Y₂PbTe₄ [P2/m, no. 10] / r2SCAN+rVV10 / density 6.02 g/cm³ / energy above competing phases 35 meV/atom / cohesive energy 4.42 eV/atom
ordered MgTe₀.₅S₀.₅ [R3m, no. 160] / r2SCAN+rVV10 / density 3.14 g/cm³ / energy above competing phases 97 meV/atom / cohesive energy 3.57 eV/atom
Al₂BeS₄ [I-42m, no. 121] / r2SCAN / density 2.36 g/cm³ / energy above competing phases -12 meV/atom / cohesive energy 4.51 eV/atom
PtAgSbS₃ [P2₁2₁2₁, no. 19] / r2SCAN+rVV10 / density 6.81 g/cm³ / energy above competing phases 12 meV/atom / cohesive energy 3.89 eV/atom
tetrataenite (NiFe) / r2SCAN / density 8.55 g/cm³ / energy above competing phases -7 meV/atom / cohesive energy 4.75 eV/atom / states at Fermi level 0.61 per eV per atom [experiment: NiFe (tetrataenite, P4/mmm): density 8.275 g/cm³ (calculated from cell)]
Al₂GeSe [I-42d, no. 122] / r2SCAN / density 3.61 g/cm³ / energy above competing phases 13 meV/atom / cohesive energy 3.84 eV/atom
MoZrN [P4/nmm, no. 129] / r2SCAN / density 8.27 g/cm³ / energy above competing phases 27 meV/atom / cohesive energy 6.65 eV/atom / states at Fermi level 0.39 per eV per atom
In₂Lu₄O₉ [P-3c1, no. 165] / r2SCAN+rVV10 / density 8.98 g/cm³ / energy above competing phases 49 meV/atom / cohesive energy 6.48 eV/atom
Be₄CdTe₅ [I-4m2, no. 119] / r2SCAN+rVV10 / density 5.31 g/cm³ / energy above competing phases 34 meV/atom / cohesive energy 3.38 eV/atom
Tl₂Se₃ [Cc, no. 9] / r2SCAN / density 7.20 g/cm³ / energy above competing phases 33 meV/atom / cohesive energy 2.62 eV/atom
Ca₂CuP₂O₈ [C2/m, no. 12] / r2SCAN+U / density 3.32 g/cm³ / energy above competing phases 10 meV/atom
Sc2ZrN3 [Immm] / PBEsol / density 5.45 g/cm³ / energy above competing phases -2 meV/atom / states at Fermi level 0.19 per eV per atom